{"compound": "bare monoclinic HfO2(001)", "system": "ordered monolayer of the carboxylic acid C19H38O2 (R-COOH → RCOO* + H*, R = octadecyl, H* on a surface anion), 2.53 molecules per nm², 2 per cell", "method": "BEEF-vdW on rev-vdW-DF2 geometries", "remark": "this kind of calculation missed its lab check; such changes were mostly too negative; includes a rearrangement of the surface", "ΔWF upon coating (vacuum-level offset, band bending not included) [eV]": -1.50}
{"compound": "bare Cu(100)", "system": "ordered monolayer of the amine C8H19N (R-NH2 → RNH2*, R = octyl), 4.51 molecules per nm², 2 per cell", "method": "r2SCAN+rVV10 on rev-vdW-DF2 geometries", "remark": "this kind of calculation missed its lab check; such changes were mostly too negative; not every molecule is bonded to the surface", "ΔWF upon coating [eV]": -1.71}